Computed values

formula	space group	case	theory	remark	result
Suzuki phase Li6MgBr8	-	-	the RPA on the volume (on r²SCAN's orbitals)	-	equilibrium volume V0 within the random phase approximation (RPA) 21.12 Å³/atom
orthorhombic Mg7SiN6	Ibam	-	DFT (r2SCAN)	-	V/N 11.3 Å³/atom
orthorhombic sodium copper selenide (NaCuSe2)	Pnnm	(101) face	DFT (r2SCAN)	may be polar	surface energy σ 0.33 J m-2
orthorhombic potassium copper tantalum sulfide (KCu2TaS4)	Ama2	-	r²SCANh	-	net magnetic moment μ 0.00 Bohr magnetons per atom